Computed values

TaSbO<sub>5</sub> (Cc, No. 9) by r2SCAN → bulk modulus 143 GPa